{"compound": "Au3RbS2", "space_group": "#164", "method": "HSE", "calculated Eg^dir [eV]": 3.02}
{"compound": "barium zinc oxysulfide", "space_group": "#63", "method": "HSE", "calculated Eg^dir [eV]": 3.65, "mass density [g/cm^3]": 5.32, "decomposition energy (negative if stable) [meV per atom]": 2}